Compound, System, Functional, Remark, "I 3d5/2 binding energy (referenced to the Fermi level, calibrated to one measured line) [eV]"
bare (100) face of TiN, "I atom (bonded to Ti of the surface) of reacted HI (split into I (on Ti) and H (on Ti)), θ = 0.86 nm⁻²", RPBE ΔSCF on r2SCAN+rVV10 geometries, "its lab check passed, but had no case like this; other products may be lower", 619.05
Pd(111) (clean surface), "I atom (bonded to 3 Pd of the surface; one of 2 alike) of reacted SiH2I2 (split into SiH (on Pd), H (on Pd) and 2 × I (on Pd)), θ = 0.95 nm⁻²", RPBE ΔSCF on r2SCAN+rVV10 geometries, "its lab check passed, but had no case like this; other products may be lower", 619.33